Simulation summary

| crystal | case | functional | remark | ΔEB(Zn 1s, initial state) with respect to the pristine-film Zn average [eV] | initial-state chemical shift of the Zn 1s XPS binding energy from the same atom's defect-free value [eV] |
|---|---|---|---|---|---|
| amorphous InGaZnO4 of low density (5.24 g/cm³) | Zn atom (bonded to 4 O; 3.74 Å from the defect) at an O vacancy holding one H (charge +1; as H on metal; the missing O was bonded to 1 In, 1 Ga and 1 Zn; nearest metals In at 2.1 Å, Zn at 2.4 Å, Ga at 3.3 Å, In at 3.5 Å and Zn at 3.7 Å) | r2SCAN | not checked against measurements; a learned potential made the glass; includes a lasting rearrangement of the glass; without the cell's charged background, about 0.2 eV higher per unit of positive charge; with the core hole its sign may differ | 0.09 | -0.31 |